DFT results

Q: What does r²SCAN+rVV10 give for a freestanding (100)-oriented monoclinic Hf<sub>0.5</sub>Zr<sub>0.5</sub>O<sub>2</sub> (P21/c) thin film with a thickness of 8 cation layers (Hf planes alternating with Zr planes, no capping or adsorbates) (remark: not checked against measurements; the k-mesh can miss a band edge)?
A: The mean IE of the two faces is 7.53 eV, the electron affinity χ (two-surface average) is 3.54 eV and the theoretical band gap E<sub>g</sub> (counting any surface states) is 3.98 eV.

Task: estimate the one-shot HSE06 on r²SCAN+rVV10 orbitals and geometries result for a freestanding (001)-oriented monoclinic ZrO<sub>2</sub> (P21/c) thin film with a thickness of 8 cation layers (surface loading of 2 H<sub>2</sub>O for every 27 Å² of each face) (remark: not checked against measurements; sensitive to the arrangement of H; the k-mesh can miss a band edge).
Answer: mean IE of the two faces 7.17 eV, electron affinity χ (two-surface average) 1.81 eV and theoretical band gap E<sub>g</sub> (counting any surface states) 5.37 eV

Task: estimate the r²SCAN+rVV10 result for a free-standing (111) slab of polar orthorhombic (Pca21) HfO<sub>2</sub> with 3 cation layers (4 × (2 F in place of one O) on each side of the 45 Å² cell, polar c-axis, sides named by the as-cut polarization direction) (remark: not checked against measurements; the film left that phase as it relaxed, and what it became depends on the search; the k-mesh can miss a band edge).
Answer: ionisation energy of the positively polarised face 9.09 eV, ionisation energy at the polarisation's negative face 8.67 eV, electron affinity (positive polarization face) 4.11 eV, depth of the conduction band minimum below the vacuum level of the negative polar face 3.69 eV and theoretical band gap E<sub>g</sub> (counting any surface states) 4.98 eV